{"formula": "4H-SiC", "sg": "P63mc", "case": "C on Si's site next to F on C's site, 4H polytype, charge +3, Cs symmetry", "xc": "PBEsol at r²SCAN's lattice", "average distance between the defect C atom and 3 neighboring C atoms [angstrom]": 1.516, "mean F–Si distance (defect F to 2 Si neighbours) [angstrom]": 1.960}